{"compound": "hydroxylated (-111) facet of m-HfO2 bearing 2.3 terminal and 2.3 bridging OH groups plus 2.3 adsorbed H2O per nm²", "system": "surface Hf atom (bonded to 6 O; 2.3 Å below the adsorbate-free surface's top heavy atom) beside intact adsorbed Hf(NMe2)4, coverage = 0.76/nm2", "method": "r2SCAN+rVV10", "remark": "at best metastable, as a reacted form is lower; a bond of the surface opens", "shortest Hf–O bond length [angstrom]": 1.98, "longest Hf-O bond distance [angstrom]": 2.26}